At the DFT-PBEsol level, MgCd2ZnS4 (space group P3m1) (remark: without LO-TO splitting) shows a highest zone-center phonon frequency of 371 cm-1.